Calculated properties

Formula	Case	Theory	Remark	Result
an O vacancy holding one H in amorphous In2O3	mean over sites, Fermi level at the conduction band minimum, against ½O2 and ½H2	DD-PBE0	a learned potential made the glass; not checked against measurements; only 7 of 21 sites gave a value; some of its traps are shallow in r2SCAN, and may ionise in a larger cell	E^f (q = -1) 4.44 eV
the gas-phase dissociative ionization e⁻ + Ti(NH2) → Ti⁺ + NH2 + 2 e⁻	-	B2GP-PLYP-D3(BJ)//ωB97X-D3(BJ)	not checked against measurements	thermochemical threshold at 0 K 10.05 eV